## Nb4CrFeB4 [P4/m]
DFT-LDA results
density of states within about 0.2 eV of the Fermi level: 0.446 states/eV per atom
spin polarisation near the Fermi level: 36.97 %
largest spin moment on one atom: 1.474 μB

## LiBi2NbO6 [P21/c]
DSH results
calculated band gap: 3.94 eV